| Compound | Symmetry | Case | Theory | Remark | Result |
|---|---|---|---|---|---|
| Pb2CdBa | Amm2 | - | PBEsol | - | minimum optical phonon frequency ω_min at the Γ point (imaginary modes negative) 33.44 cm^-1 |
| zinc-blende GaP | - | +2% strain along [110], no Poisson relaxation | PBE+D3 | - | minimum optical phonon frequency ω_min at the Γ point (imaginary modes negative) 338.4 cm^-1 |
| C54-TiSi2 | - | - | PBEsol | - | minimum optical phonon frequency ω_min at the Γ point (imaginary modes negative) 188.9 cm^-1 |
| ZrC | P63/mmc | at 10 GPa | r2SCAN | - | minimum optical phonon frequency ω_min at the Γ point (imaginary modes negative) 222.5 cm^-1 |
| Li2MnO2 | P-3m1 | +1.5% uniaxial strain along [0001] | SevenNet-l3i5 (machine-learned potential) | - | minimum optical phonon frequency ω_min at the Γ point (imaginary modes negative) 189.6 cm^-1 |
| GaIn2PSb2 | I-4m2 | -1% [001] uniaxial strain | PET-OMAD-S (machine-learned potential) | - | minimum optical phonon frequency ω_min at the Γ point (imaginary modes negative) 45.27 cm^-1 |
| Cd5S4Se | Immm | - | MACE-MPA-0 (machine-learned potential) | - | minimum optical phonon frequency ω_min at the Γ point (imaginary modes negative) 33.19 cm^-1 |
| NiRu2Pd3Si3 | Pm | - | SevenNet-l3i5 (machine-learned potential) | - | minimum optical phonon frequency ω_min at the Γ point (imaginary modes negative) 71.17 cm^-1 |
| AlScO3 | R3m | - | PBE | - | minimum optical phonon frequency ω_min at the Γ point (imaginary modes negative) 199.1 cm^-1; mean clamped-ion dielectric constant 4.063; polarization-averaged long-wavelength refractive index 2.016; Δn (ne − no) -0.113 |
| Al2SbAs | Pmn2_1 | - | MACE-MPA-0 (machine-learned potential) | - | minimum optical phonon frequency ω_min at the Γ point (imaginary modes negative) 63.07 cm^-1 |
| LiNO2 | Imm2 | - | PBEsol+D3 | - | minimum optical phonon frequency ω_min at the Γ point (imaginary modes negative) 148.9 cm^-1 |
| Al5InAs6 | Pmm2 | - | PBEsol | - | minimum optical phonon frequency ω_min at the Γ point (imaginary modes negative) 50.26 cm^-1 |
| Mo2S3Te | Imm2 | - | SevenNet-0+D3(BJ) (machine-learned potential) | - | minimum optical phonon frequency ω_min at the Γ point (imaginary modes negative) 13.03 cm^-1 |
| ZnMgF4 | Cmmm | - | PBE | - | minimum optical phonon frequency ω_min at the Γ point (imaginary modes negative) 78.41 cm^-1; mean clamped-ion dielectric constant 2.218 |
| SnSi2Ge3 | Imm2 | - | SevenNet-l3i5 (machine-learned potential) | - | minimum optical phonon frequency ω_min at the Γ point (imaginary modes negative) 73.94 cm^-1 |
| Sc4Y3N7 | R-3m | R-3m site ordering, fraction of unlike pairs = 43% | MACE-MPA-0+D3(BJ) (machine-learned potential) | - | minimum optical phonon frequency ω_min at the Γ point (imaginary modes negative) 84.52 cm^-1 |
| Al2GaP2As | Imm2 | sheared by +4.5% between the [001] and [100] axes | PBEsol | - | minimum optical phonon frequency ω_min at the Γ point (imaginary modes negative) 96.84 cm^-1 |
| Ti2ZrCa3O9 | P4/mmm | - | MACE-MPA-0 (machine-learned potential) | - | minimum optical phonon frequency ω_min at the Γ point (imaginary modes negative) -208.9 cm^-1 |
| beta′-AgMg | - | under biaxial strain of +1.5% in the (111) plane, other dimensions fixed | SevenNet-0 (machine-learned potential) | - | minimum optical phonon frequency ω_min at the Γ point (imaginary modes negative) 159.4 cm^-1 |
| VBiC2 | P6_3mc | (0001) plane strained biaxially by -1.2% | SevenNet-0+D3(BJ) (machine-learned potential) | doubtful: it relaxed to a cell whose proportions differ from the given one's by over 8% | minimum optical phonon frequency ω_min at the Γ point (imaginary modes negative) -27.91 cm^-1 |
| SnSi3Ge4 | Amm2 | (001) plane strained biaxially by -1% | GFN1-xTB (tight binding) | - | minimum optical phonon frequency ω_min at the Γ point (imaginary modes negative) 32.85 cm^-1 |
| NbSe2 | - | 2D sheet, both in-plane lattice constants changed by -0.5% | r2SCAN | - | minimum optical phonon frequency ω_min at the Γ point (imaginary modes negative) 130.5 cm^-1 |
| 3C-SiC | F-43m | (001) plane strained biaxially by +1% | EDIP (force field) | - | minimum optical phonon frequency ω_min at the Γ point (imaginary modes negative) 1079 cm^-1 |
| PdNi2 | P-3m1 | - | r2SCAN | - | minimum optical phonon frequency ω_min at the Γ point (imaginary modes negative) 92.79 cm^-1 |